According to EAM (force field), Al1 Cu3 Ni4 (space group No. 139) (remark: doubtful: it relaxed to a cell whose proportions differ from the given one's by over 8%) has a V/N of 11.8 Å³/atom.
According to r²SCAN+SOC, Ti substituting for Hf (6-fold site) in Hf2Rh (space group Fd-3m) (1 in 16) has a density of states within about 0.4 eV of the Fermi energy of 0.843 states/eV per atom.
At the r²SCAN+D3(BJ) level, the (110) surface of Y3AgZn2 (space group P4/mmm) (5.0 Å film) shows a work function of 3.26 eV.
According to PBEsol, a neutral Te vacancy defect (VTe) in a sheet of In1 Si1 Te3 (30-atom cell) has a calculated maximum gap around the Fermi energy of 0.850 eV and a calculated electronic gap between occupied and empty levels of 0.850 eV.